DFT results

## S at the 70° (10 -6 -4 1)/(8 -6 -2 -9) asymmetric GB in hcp Ru, minimum-energy arrangement found, solute density 7.94 atoms nm⁻²
DFT (PBEsol) results
remark: not checked against measurements; the solute changed the boundary's structure; a lower structure may exist
segregation energy from its most stable site in bulk Ru (negative if bound) (mean per solute atom): -2.92 eV